Calculated properties

We ran PBE0-D4//rev-vdW-DF2 on the sublimation Ga2(C4H7O3)2(Me)4(s) → Ga2(C4H7O3)2(Me)4(g) (C4H7O3 has SMILES COC(=O)C(C)[O-]) (crystal of discrete molecules packed in P21/c, 2 f.u. in the primitive cell) (remark: the same calculation in rev-vdW-DF2 missed its lab check on differences between like compounds) and found that its static sublimation energy without vibrational contributions is 132.7 kJ mol⁻¹, its subl. enthalpy (298 K) is 126.0 kJ mol⁻¹ and its static sublimation energy (D4 dispersion term only) is 130.0 kJ mol⁻¹.
When the sublimation 1/2 Al2(C5H10N)2H4(s) → AlC5H12N(g) (C5H10N has SMILES C1CC[N-]CC1) (molecular crystal, space group P21/c, 2 formula units per primitive cell) is calculated with rev-vdW-DF2 (remark: this method missed its lab check on differences between like compounds; this functional's sublimation energies depend on the pseudopotentials), the static sublimation energy without vibrational contributions is 167.9 kJ mol⁻¹ and the subl. enthalpy (298 K) is 161.4 kJ mol⁻¹.
When solid Zr(C4H14NSi2)(OiPr)(C5H5)2 (C4H14NSi2 has SMILES C[SiH](C)[N-][SiH](C)C) (molecular crystal in P21/c with Z = 4 in the primitive cell, ordered approximant of a disordered structure) is calculated with r²SCAN+rVV10//rev-vdW-DF2 (remark: the same calculation in rev-vdW-DF2 missed its lab check on differences between like compounds), the static sublimation energy without vibrational contributions is 123.8 kJ mol⁻¹ and the estimated sublimation enthalpy ΔH_sub at 298 K (static ΔE_sub − 2RT) is 118.8 kJ mol⁻¹.
When solid CH8BN (SMILES [BH3-][NH2+]C) (molecular crystal, space group Pnma, Z = 4) is calculated with rev-vdW-DF2 (remark: this method missed its lab check on differences between like compounds; this functional's sublimation energies depend on the pseudopotentials), the static sublimation energy without vibrational contributions is 93.2 kJ mol⁻¹, the subl. enthalpy (298 K) is 87.8 kJ mol⁻¹, the rigid-molecule static sublimation energy (in-crystal molecular geometry) is 96.2 kJ mol⁻¹ and the single-molecule energy change on optimisation in vacuo from the solid-state geometry is -3.0 kJ mol⁻¹.
When solid Pd(C8H8NO)2 (C8H8NO has SMILES CC([O-])=Cc1ccccn1) (molecular crystal, space group P21/c, 2 formula units per primitive cell) is calculated with PBE0-D4//rev-vdW-DF2 (remark: the same calculation in rev-vdW-DF2 missed its lab check on differences between like compounds), the static sublimation energy without vibrational contributions is 144.5 kJ mol⁻¹, the subl. enthalpy (298 K) is 140.8 kJ mol⁻¹ and the static sublimation energy (D4 dispersion term only) is 167.5 kJ mol⁻¹.
When solid Mo(C16H20)(Me)2 (C16H20 has SMILES CC(C)(c1ccc[cH-]1)C(C)(C)c1ccc[cH-]1) (molecular crystal, space group P21/c, 4 formula units per primitive cell, hypothetical packing copied from the W analogue) is calculated with r²SCAN+rVV10//rev-vdW-DF2 (remark: the same calculation in rev-vdW-DF2 missed its lab check on differences between like compounds), the static sublimation energy without vibrational contributions is 122.4 kJ mol⁻¹ and the estimated sublimation enthalpy ΔH_sub at 298 K (static ΔE_sub − 2RT) is 117.4 kJ mol⁻¹.
When solid C20H28N8Si (SMILES Cc1cc(C)n([Si](n2nc(C)cc2C)(n2nc(C)cc2C)n2nc(C)cc2C)n1) (crystal of discrete molecules packed in P-1, 4 f.u. in the primitive cell) is calculated with r²SCAN+rVV10//rev-vdW-DF2 (remark: the same calculation in rev-vdW-DF2 missed its lab check on differences between like compounds), the static sublimation energy without vibrational contributions is 156.8 kJ mol⁻¹ and the estimated sublimation enthalpy ΔH_sub at 298 K (static ΔE_sub − 2RT) is 151.9 kJ mol⁻¹.
When solid Co(C12H13)2 (C12H13 has SMILES Cc1cc2c(C)ccc(C)[c-]2c1) (molecular crystal, space group P-1, 1 formula unit per primitive cell) is calculated with rev-vdW-DF2 (remark: this method missed its lab check on differences between like compounds; this functional's sublimation energies depend on the pseudopotentials), the static sublimation energy without vibrational contributions is 126.6 kJ mol⁻¹, the estimated sublimation enthalpy ΔH_sub at 298 K (static ΔE_sub − 2RT) is 121.6 kJ mol⁻¹, the rigid-molecule static sublimation energy (in-crystal molecular geometry) is 127.9 kJ mol⁻¹ and the single-molecule energy change on optimisation in vacuo from the solid-state geometry is -1.3 kJ mol⁻¹.
When solid Rh(acac)(C2H4)2 (molecular crystal, space group Pnma, Z = 4) is calculated with rev-vdW-DF2 (remark: this method missed its lab check on differences between like compounds; this functional's sublimation energies depend on the pseudopotentials), the static sublimation energy without vibrational contributions is 102.2 kJ mol⁻¹, the subl. enthalpy (298 K) is 97.2 kJ mol⁻¹, the rigid-molecule static sublimation energy (in-crystal molecular geometry) is 103.5 kJ mol⁻¹ and the single-molecule energy change on optimisation in vacuo from the solid-state geometry is -1.4 kJ mol⁻¹.
We ran PBE0-D4//rev-vdW-DF2 on the sublimation 1/2 Cu2(iPr-amd)2(s) → CuC8H17N2(g) (crystal of discrete molecules packed in C2/c, 4 f.u. in the primitive cell) (remark: the same calculation in rev-vdW-DF2 missed its lab check on differences between like compounds) and found that its static sublimation energy without vibrational contributions is 274.9 kJ mol⁻¹ and its subl. enthalpy (298 K) is 267.2 kJ mol⁻¹.
We ran r²SCAN+rVV10//rev-vdW-DF2 on the sublimation 1/2 Ga2(C5H8N3)2(Me)4(s) → GaC7H14N3(g) (C5H8N3 has SMILES C1CN2CC[N-]C2=N1) (disordered molecular solid treated as ordered, P-1 symmetry, primitive cell of 2 formula units, packing assumed from the corresponding aluminum compound) (remark: the same calculation in rev-vdW-DF2 missed its lab check on differences between like compounds) and found that its static sublimation energy without vibrational contributions is 204.9 kJ mol⁻¹ and its estimated sublimation enthalpy ΔH_sub at 298 K (static ΔE_sub − 2RT) is 199.9 kJ mol⁻¹.
We ran r²SCAN-D4//rev-vdW-DF2 on solid Cr(C8H10)(CO)3 (C8H10 has SMILES Cc1cccc(C)c1) (crystal of discrete molecules packed in P21/m, 2 f.u. in the primitive cell) (remark: the same calculation in rev-vdW-DF2 missed its lab check on differences between like compounds) and found that its static sublimation energy without vibrational contributions is 102.2 kJ mol⁻¹, its subl. enthalpy (298 K) is 96.2 kJ mol⁻¹ and its static sublimation energy (D4 dispersion term only) is 53.6 kJ mol⁻¹.
When solid Sn(tBu)2(OAc)2 (crystal of discrete molecules packed in P21/c, 4 f.u. in the primitive cell) is calculated with PBE0-D4//rev-vdW-DF2 (remark: the same calculation in rev-vdW-DF2 missed its lab check on differences between like compounds), the static sublimation energy without vibrational contributions is 98.0 kJ mol⁻¹, the estimated sublimation enthalpy ΔH_sub at 298 K (static ΔE_sub − 2RT) is 93.1 kJ mol⁻¹ and the static sublimation energy (D4 dispersion term only) is 102.1 kJ mol⁻¹.
When solid W(C10H16Si)(CO)3 (C10H16Si has SMILES Cc1ccc([Si](C)(C)C)cc1) (hypothetical molecular crystal isostructural with its chromium counterpart, space group P21/c, 4 formula units per primitive cell) is calculated with PBE0-D4//rev-vdW-DF2 (remark: the same calculation in rev-vdW-DF2 missed its lab check on differences between like compounds), the static sublimation energy without vibrational contributions is 117.6 kJ mol⁻¹, the estimated sublimation enthalpy ΔH_sub at 298 K (static ΔE_sub − 2RT) is 112.6 kJ mol⁻¹ and the static sublimation energy (D4 dispersion term only) is 110.2 kJ mol⁻¹.
When the sublimation 1/2 Zr2(C6H15NSi)2(NMe2)4(s) → ZrC10H27N3Si(g) (C6H15NSi has SMILES CC(C)(C)[Si](C)(C)[N-2]) (crystal of discrete molecules packed in P21/c, 2 f.u. in the primitive cell) is calculated with rev-vdW-DF2 (remark: this method missed its lab check on differences between like compounds; this functional's sublimation energies depend on the pseudopotentials), the static sublimation energy without vibrational contributions is 307.9 kJ mol⁻¹ and the subl. enthalpy (298 K) is 303.9 kJ mol⁻¹.
When solid Rh(C8H12)(C7H7O) (C8H12 has SMILES CC1=C(C)C(C)=C1C, C7H7O has SMILES CC([O-])=C1C=CC=C1) (molecular crystal, space group P-1, 2 formula units per primitive cell, hypothetical packing copied from the Co analogue) is calculated with PBE0-D4//rev-vdW-DF2 (remark: the same calculation in rev-vdW-DF2 missed its lab check on differences between like compounds), the static sublimation energy without vibrational contributions is 100.7 kJ mol⁻¹, the estimated sublimation enthalpy ΔH_sub at 298 K (static ΔE_sub − 2RT) is 95.7 kJ mol⁻¹ and the static sublimation energy (D4 dispersion term only) is 101.6 kJ mol⁻¹.